Within DFT-PBEsol, substitutional nitrogen on the carbon site (N_C) (next to 3 Hf and 3 Zr) in Zr2Hf2C3 (#2) (1 in 12) is found to have a density of states within about 0.4 eV of the Fermi level of 0.341 states/eV per atom.
Within DFT-PBEsol, substitutional antimony on the phosphorus site (Sb_P) (7-fold site) in Sc3P2 (#62) (1 in 16) is found to have a density of states within about 0.4 eV of the Fermi level of 0.764 states/eV per atom.